DFT results

r2SCAN with a full core hole gives an O atom (neighbours Ga at 1.86 Å (which has 4 O), Zn at 1.94 Å (4 O), In at 2.21 Å (6 O)) in InGaZnO4 in a low-density amorphous state at 5.24 g/cm³ (no defects, quench #5, broadening = 1 eV, energy calibrated to expt. ZnO peak) (remark: not checked against measurements; a learned potential made the glass) a peak cross-section of the O K-edge absorption (1st of 4 peaks) of 1.03 Mb, a peak cross-section of the O K-edge absorption (2nd of 4 peaks) of 0.85 Mb, a peak cross-section of the O K-edge absorption (3rd of 4 peaks) of 0.49 Mb and a peak cross-section of the O K-edge absorption (4th of 4 peaks) of 0.50 Mb.

LAK with a full core hole on r2SCAN geometries gives an O atom (of a hydroxyl; neighbours Ga at 1.88 Å (which has 4 O), Zn at 1.94 Å (4 O); H at 0.981 Å; 0.98 Å from the defect) at interstitial H (charge +1; as a hydroxyl; nearest metals Zn at 2.3 Å, Zn at 2.3 Å, Ga at 2.4 Å, Zn at 2.5 Å and Ga at 3.0 Å) in amorphous gallium-zinc oxide (1:1 Ga:Zn) (1 eV line broadening, absolute energy scale set by the measured peak of ZnO) (remark: not checked against measurements; a learned potential made the glass) a peak cross-section of the O K-edge absorption (1st of 2 peaks) of 1.48 Mb and a peak cross-section of the O K-edge absorption (2nd of 2 peaks) of 0.39 Mb.

r2SCAN with half a core hole gives an O atom (neighbours In at 2.10 Å (which has 5 O), In at 2.20 Å (5 O), In at 2.24 Å (5 O), In at 2.36 Å (6 O)) in amorphous indium-gallium oxide (3:1 In:Ga) (no defects, quench #7, broadening = 1 eV, energy calibrated to expt. ZnO peak) (remark: not checked against measurements; a learned potential made the glass) a peak cross-section of the O K-edge absorption (1st of 2 peaks) of 1.45 Mb and a peak cross-section of the O K-edge absorption (2nd of 2 peaks) of 0.81 Mb.

r2SCAN with a full core hole predicts that an O atom (neighbours In at 2.04 Å (which has 5 O), Zn at 2.07 Å (5 O), In at 2.09 Å (6 O)) in amorphous In-Zn oxide (In:Zn = 1:2) (defect-free, quenched sample 1, 1 eV broadening, energy scale calibrated to ZnO's measured peak) (remark: not checked against measurements; a learned potential made the glass) has a peak cross-section of the O K-edge absorption (1st of 3 peaks) of 0.78 Mb, a peak cross-section of the O K-edge absorption (2nd of 3 peaks) of 0.72 Mb and a peak cross-section of the O K-edge absorption (3rd of 3 peaks) of 0.56 Mb.

r2SCAN with a full core hole gives the mean spectrum of 8 random O atoms in amorphous indium-zinc oxide (2:1 In:Zn) (no defects, quench #6, broadening = 1 eV, energy calibrated to expt. ZnO peak) (remark: not checked against measurements; a learned potential made the glass) a peak cross-section of the O K-edge absorption (1st of 2 peaks) of 0.97 Mb and a peak cross-section of the O K-edge absorption (2nd of 2 peaks) of 0.78 Mb.

r2SCAN with a full core hole predicts that an O atom (neighbours Ga at 1.82 Å (which has 4 O), Zn at 2.00 Å (4 O), In at 2.16 Å (5 O), In at 2.40 Å (6 O)) in amorphous In-Ga-Zn-O (In:Ga:Zn = 2:1:2) (no defects, quench #7, broadening = 1 eV, energy calibrated to expt. ZnO peak) (remark: not checked against measurements; a learned potential made the glass) has a peak cross-section of the O K-edge absorption (1st of 3 peaks) of 0.89 Mb, a peak cross-section of the O K-edge absorption (2nd of 3 peaks) of 0.83 Mb and a peak cross-section of the O K-edge absorption (3rd of 3 peaks) of 0.84 Mb.

r2SCAN with a full core hole predicts that an O atom (neighbours Zn at 1.84 Å (which has 3 O), Zn at 1.89 Å (4 O), In at 2.07 Å (5 O); 2.65 Å from the defect) at an O vacancy (charge 0; the missing O was bonded to 3 In and 1 Zn; nearest metals In at 1.8 Å, In at 2.1 Å, Zn at 2.4 Å, In at 2.4 Å and Ga at 2.9 Å) in amorphous In-Ga-Zn oxide (In:Ga:Zn = 3:1:1) (1 eV broadening, energy scale calibrated to ZnO's measured peak) (remark: not checked against measurements; a learned potential made the glass) has a peak cross-section of the O K-edge absorption (1st of 4 peaks) of 0.92 Mb, a peak cross-section of the O K-edge absorption (2nd of 4 peaks) of 1.00 Mb, a peak cross-section of the O K-edge absorption (3rd of 4 peaks) of 0.35 Mb and a peak cross-section of the O K-edge absorption (4th of 4 peaks) of 0.61 Mb.

r2SCAN with half a core hole predicts that an O atom (neighbours Zn at 1.89 Å (which has 4 O), Ga at 2.06 Å (5 O), In at 2.12 Å (6 O), In at 2.14 Å (6 O)) in amorphous In-Ga-Zn-O (In:Ga:Zn = 2:3:1) (lower-energy rearrangement of defect-free quenched sample 1, with a broadening of 1 eV, photon energies calibrated to the peak measured for ZnO) (remark: not checked against measurements; a learned potential made the glass) has a peak cross-section of the O K-edge absorption (1st of 2 peaks) of 1.08 Mb and a peak cross-section of the O K-edge absorption (2nd of 2 peaks) of 0.95 Mb.